Simulation summary

formula  symmetry  method  density of states within about 0.4 eV of the Fermi level [states/eV per atom]  highest zone-centre vibration of the computed cell [cm⁻¹]
TaAgAl  Imma, No. 74  r²SCAN  0.507  473.0